First-principles data

At the DFT-HSE06 level, a defect pair of titanium substituting for hafnium and sulfur substituting for oxygen in monoclinic hafnium(IV) oxide (space group P2₁/c, #14) (charge +1, spin 1/2, on the O site with 3 Hf at a mean 2.08 Å, about C1 symmetry, nucleus: O with 4 Hf at 2.15 to 2.26 Å, 2.89 Å from the atom with the most spin) (remark: this charge is never the stable one) shows an isotropic ¹⁷O hyperfine constant A_iso of -12.0 MHz, an anisotropic ¹⁷O hyperfine coupling constant b (A∥ = a + 2b) of -5.72 MHz, a quadrupolar coupling constant χ of oxygen-17 of -0.60 MHz, a η of 0.21, a Voronoi atomic spin population ρ of 0.038 electrons and a PAW-sphere s spin population of the atom of 0.002 electrons.